Simulation summary

single Mo adatom on one pseudomorphic layer of Zn grown on Cu(111)
functional: r2SCAN+rVV10
remark: functionals disagree on its spin; the added element's arrangement is assumed
closest Zn separation at the energetically most favourable adsorption site: 2.44 angstrom
perpendicular height over the clean surface's highest atom, in the most favorable site: 1.85 angstrom
Bader charge at the most stable site: 0.31 e
adatom local spin magnetic moment, magnitude, by Hirshfeld analysis at the energetically most favourable site: 3.63 μB